[r²SCAN ΔSCF on r²SCAN+rVV10 geometries] surface-hydroxylated m-HfO₂(1̄11) (2.3 OH_t and 2.3 OH_br per nm²), Si atom (bonded to 2 H and N, and to 2 O of the surface) of intact adsorbed SiH3(NEt2), coverage 0.76 per nm² (remark: not checked against measurements): core-level Si 2p3/2 binding-energy shift (relative to Si bonded to 3 H and N in gaseous SiH3(NEt2)) = -0.33 eV, initial-state part of the Si 2p3/2 shift (relative to Si bonded to 3 H and N in gaseous SiH3(NEt2)) = 1.34 eV, final-state (screening) part of the Si 2p3/2 shift (relative to Si bonded to 3 H and N in gaseous SiH3(NEt2)) = -1.67 eV
[r²SCAN ΔSCF on r²SCAN+rVV10 geometries] SiO₂(101) (α-cristobalite, 4.9 OCH₃ nm⁻²), Si atom (in C3H9Si; bonded to 3 C, and to O of the surface) of reacted SiMe3(NMe2) (split into C3H9Si (on O) and C3H9N (with CH3 from the slab, with no bond to the surface)), coverage 0.61 per nm² (remark: not checked against measurements; other products may be lower): binding-energy shift ΔEB of the Si 2p3/2 level from that of Si bound to N and 3 C in gaseous (CH3)3SiN(CH3)2 = -0.32 eV, initial-state effect on the silicon 2p3/2 binding-energy shift with respect to Si bound to N and 3 C in gas-phase DMATMS = 0.21 eV, final-state relaxation contribution to the Si 2p3/2 core-level binding-energy shift vs. gaseous SiMe3(NMe2) (Si bonded to N and 3 C) = -0.53 eV
[HSE06 ΔSCF on r²SCAN+rVV10 geometries] bare β-Si₃N₄ (0001) surface, Si atom (in H2ISi; bonded to 2 H and I, and to N of the surface) of reacted SiH2I2 (split into H2ISi (on N and Si) and I (on Si)), coverage 0.67 per nm² (remark: not checked against measurements; the surface is metastable, as it has a lower form; other products may be lower): Si 2p3/2 CLS (reference: Si bonded to 2 H and 2 I in SiH₂I₂ gas) = -0.73 eV
[HSE06 ΔSCF on r²SCAN+rVV10 geometries] amorphous Al₂O₃ surface with OH at an areal density of 7.2 nm⁻², Si atom (bonded to 4 O) of intact adsorbed Si(OEt)4, coverage 0.45 per nm² (remark: not checked against measurements; one small patch, and a learned potential made the glass; the surface is metastable, as it has a lower form): core-level Si 2p3/2 binding-energy shift (relative to Si bonded to 4 O in gaseous Si(OEt)4) = 0.81 eV